{"compound": "MgZnO2", "space_group": "P3m1", "system": "4 + 4 superlattice", "method": "DFT (r2SCAN)", "density [g/cm³]": 4.271, "mean distance to the nearest neighbour [Å]": 1.971, "lattice constant a [Å]": 3.259, "lattice constant c [Å]": 20.57, "mean distance from Zn to its 4 nearest neighbours [Å]": 1.980, "mean distance from Mg to its 4 nearest neighbours [Å]": 1.969}
{"compound": "Mg3HgS4", "space_group": "Cmmm", "method": "DFT (r2SCAN)", "volume [Å³ per atom]": 18.7}
{"compound": "Mo2STe3", "space_group": "P-3m1", "system": "-3% biaxial strain in the (0001) plane", "method": "r2SCAN+rVV10", "lowest optical phonon at the zone centre (negative if imaginary) [cm⁻¹]": 16.04}
{"compound": "KSnSb", "space_group": "R3m", "method": "SCAN", "remark": "doubtful: it includes the strain energy of another functional's geometry", "formation energy [eV per atom]": -0.38}
{"compound": "Ba10CaLa", "space_group": "I4/mmm", "system": "+2% biaxial strain in the (100) plane", "method": "DFT-PBEsol", "lowest optical phonon at the zone centre (negative if imaginary) [cm⁻¹]": 23.98}
{"compound": "B2 WMo", "method": "DFT (r2SCAN)", "density of states within about 0.2 eV of the Fermi level [states/eV per atom]": 0.468, "mean Fermi velocity [10⁵ m/s]": 6.597, "Drude plasma energy (mean over directions) [eV]": 7.371, "resistivity times mean free path, ρλ (mean over directions) [10⁻¹⁶ Ω m²]": 7.488, "energy relative to the Cmmm structure [meV/atom]": -8.08}
{"compound": "AsSeCl", "space_group": "P63mc", "method": "PET-MAD-S 1.6+D3(BJ) (machine-learned potential)", "shear modulus (Hill average) [GPa]": 18.64, "Young's modulus (Hill average) [GPa]": 45.96, "elastic constant C11 [GPa]": 76.56, "elastic constant C12 [GPa]": 24.83, "elastic constant C13 [GPa]": 11.53, "elastic constant C33 [GPa]": 34.20}
{"compound": "YZrAl", "space_group": "P4/nmm", "method": "DFT-PBEsol", "bulk modulus [GPa]": 71}